{"formula": "4H-SiC", "case": "Re substitutional on Si, lowest formation energy configuration for each q", "xc": "HSE", "remark": "not checked against measurements", "lowest principal elastic dipole moment at charge 0 (positive sign: defect expands the lattice) [eV]": 8.3, "intermediate eigenvalue of the elastic dipole tensor in charge state 0 (positive for lattice expansion) [eV]": 9.3, "largest principal value of the elastic dipole tensor in charge state 0 (positive for lattice expansion) [eV]": 11.4}
{"formula": "alpha-Al2O3", "case": "F–Cl complex (F_{O}–Cl_{O}), lowest formation energy configuration for each q", "xc": "r²SCAN", "remark": "not checked against measurements", "lowest diagonal component of the elastic dipole tensor in its principal axes, for charge state -2 and a Fermi level at the valence band edge (positive if it swells the crystal) [eV]": 23.3, "P2 (principal elastic dipole components ordered P1 ≤ P2 ≤ P3, positive = expansive), q = -2, EF = E_VBM [eV]": 45.5, "highest principal component of the elastic dipole tensor, P_max (charge state -2, Fermi level at the valence band maximum, positive for expansion of the host) [eV]": 67.5}